Calculations on CoCa2O4 (Fd-3m) with r²SCAN+U yield a heat of formation of -2.17 eV/atom.
With r²SCAN+rVV10, we obtain for Ba3Cs2S4 (C2/m) a heat of formation of -1.95 eV/atom.
Calculations on gadolinium manganite (GdMnO3) (Pnma) with PBE yield a heat of formation of -2.59 eV/atom.
Calculations on Fe4BiAc3O12 (Pm) with r²SCAN+U yield a heat of formation of -2.51 eV/atom.
With r2SCAN, we obtain for MnBa2Ag2O2Se2 (I4/mmm) a heat of formation of -1.68 eV/atom.
With r2SCAN, we obtain for RbLa3O5 (P63mc) a heat of formation of -3.25 eV/atom.
Measurements on TlF (Pbcm) find a formation enthalpy of -325 kJ/mol (298 K). With r²SCAN+rVV10, we obtain for TlF (P63/m) a heat of formation of -1.82 eV/atom.
With r²SCAN+U, we obtain for Mn3Y2O6 (P-1) a heat of formation of -2.77 eV/atom.
With r²SCANh, we obtain for Ba2MgGe2O7 (P-421m) a heat of formation of -2.61 eV/atom.
Calculations on Mn4NBr5 (P-3m1) with r²SCAN+U+rVV10 yield a heat of formation of -0.96 eV/atom.
With r2SCAN, we obtain for FeAuC2N2 (R3m) a heat of formation of 0.45 eV/atom.
With r²SCAN+rVV10, we obtain for InNaTe2 (I4/mcm) a heat of formation of -0.73 eV/atom.
Calculations on NaDyS2 (R-3m) with r²SCAN+rVV10 yield a heat of formation of -2.17 eV/atom.
Calculations on Rh3SmB2 (P6/mmm) with r2SCAN yield a heat of formation of -0.75 eV/atom.
Calculations on CoK2I4 (I-42m) with r2SCAN yield a heat of formation of -1.03 eV/atom.
With r²SCAN+U, we obtain for Mn5O10H2 (Cm) a heat of formation of -1.76 eV/atom.
Calculations on Eu2BN2Br (Pnnm) with r2SCAN yield a heat of formation of -1.53 eV/atom.
With r2SCAN, we obtain for Ga2Co (P4/mmm) a heat of formation of -0.20 eV/atom.
Calculations on BaFeAlO4 (C2) with r²SCAN+U yield a heat of formation of -2.76 eV/atom.
With r2SCAN, we obtain for Os9Ir (R3m) a heat of formation of 0.02 eV/atom.
Calculations on Rb3BP2 (C2/c) with HSEsol yield a heat of formation of -0.41 eV/atom.
With r2SCAN, we obtain for Cr2PbSe4 (P2/m) a heat of formation of -0.74 eV/atom.
Calculations on Co3Se4O10Cl2 (C2/m) with r2SCAN yield a heat of formation of -0.92 eV/atom.
With r²SCAN+rVV10, we obtain for KSi2N3 (Cmc2_1) a heat of formation of -1.19 eV/atom.